With HISS, we obtain for a Si dangling bond (backed by three O) with added Cl near the interface of nitrided SiO2 on Si(001) (5.9 Å into the amorphous SiO2 from interface 1) (remark: one site in one model; shallow levels aren't counted; a lower structure may be missing) a stable charge state throughout the Si band gap of 0.00 e.
Calculations on an O vacancy near the interface of Si4O5N2 on Si(001) (0.3 Å into the amorphous Si4O5N2 from interface 1) with r²SCAN (remark: one site in one model; shallow levels aren't counted) yield a stable charge state throughout the Si band gap of 0.00 e.